Computed values

Within r²SCAN+rVV10, 2-atom Nb nucleus on a Ta(110) substrate (lowest-energy structure found, unreacted with the surface) (remark: this method missed its lab check) is found to have a binding energy per atom against isolated adatoms (positive if bound) of 0.27 eV, an energy to detach one atom as an isolated adatom of 0.54 eV, an energy per atom relative to the bulk metal of 0.67 eV and a binding energy per atom against free atoms (positive if bound) of 6.09 eV.
Within r²SCAN+rVV10, Sb5 cluster adsorbed on monolayer MoTe$_{2}$ (lowest-energy structure found, unreacted with the surface) (remark: this method missed its lab check) is found to have a binding energy per atom against isolated adatoms (positive if bound) of 1.88 eV, an energy to detach one atom as an isolated adatom of 1.36 eV, a binding energy per atom against free atoms (positive if bound) of 2.28 eV and an energy to split into adsorbed clusters of 3 and 2 atoms of 2.30 eV.
Within DFT-PBEsol, a 6-atom Zn cluster on bare TiN(100) (lowest form found, unreacted with the surface) (remark: the same calculation in r2SCAN+rVV10 missed its lab check; a larger cell may hold a lower, longer shape) is found to have a binding energy per atom against isolated adatoms (positive if bound) of 0.63 eV, an energy to detach one atom as an isolated adatom of 1.11 eV, an energy per atom relative to the bulk metal of 0.63 eV, a binding energy per atom against free atoms (positive if bound) of 0.95 eV, an energy to split into adsorbed clusters of 4 and 2 atoms of 1.34 eV and an energy to split into adsorbed clusters of 3 and 3 atoms of 1.71 eV.
Sb_3 cluster on the clean TiC(100) surface (lowest-energy structure found, unreacted with the surface) was studied in r²SCAN+rVV10 (remark: this method missed its lab check), where its binding energy per atom against isolated adatoms (positive if bound) equals 0.53 eV, its energy to detach one atom as an isolated adatom equals 0.49 eV and its binding energy per atom against free atoms (positive if bound) equals 3.24 eV.
a 2-atom Nb cluster on β-Si3N4(10-10) with 4.5 NH2 and 4.5 NH per nm² (lowest form found, unreacted with the surface) was studied in HSE06+D3(BJ)//r²SCAN+rVV10 (remark: the same calculation in r2SCAN+rVV10 missed its lab check; may include a change of the surface itself; rests on an intact structure that is metastable against reacting with the surface), where its binding energy per atom against isolated adatoms (positive if bound) equals 1.29 eV, its energy to detach one atom as an isolated adatom equals 2.58 eV and its binding energy per atom against free atoms (positive if bound) equals 3.10 eV.
Within DFT-PBEsol, the Pd_3 cluster on α-cristobalite SiO$_{2}$(101) (2.4 OSiMe3/nm², 2.4 OH/nm²) (lowest-energy structure found, unreacted with the surface) (remark: the same calculation in r2SCAN+rVV10 missed its lab check; may include a change of the surface itself; an atom lies within the surface; rests on an intact structure that is metastable against reacting with the surface; the flat form isn't level) is found to have a binding energy per atom against isolated adatoms (positive if bound) of 0.18 eV, an energy to detach one atom as an isolated adatom of 0.31 eV, an energy per atom relative to the bulk metal of 2.24 eV and a binding energy per atom against free atoms (positive if bound) of 2.21 eV.
Within RPBE, a 3-atom W cluster on bare RuAl(110) (lowest form found, unreacted with the surface) (remark: the same calculation in r2SCAN+rVV10 missed its lab check) is found to have a binding energy per atom against isolated adatoms (positive if bound) of 0.25 eV, an energy to detach one atom as an isolated adatom of 0.35 eV, an energy per atom relative to the bulk metal of 1.70 eV and a binding energy per atom against free atoms (positive if bound) of 5.95 eV.
Within DFT-PBEsol, a 3-atom Ti cluster on Rh(111) (lowest form found, unreacted with the surface) (remark: the same calculation in r2SCAN+rVV10 missed its lab check) is found to have a binding energy per atom against isolated adatoms (positive if bound) of -0.24 eV, an energy per atom relative to the bulk metal of -1.03 eV and a binding energy per atom against free atoms (positive if bound) of 6.85 eV.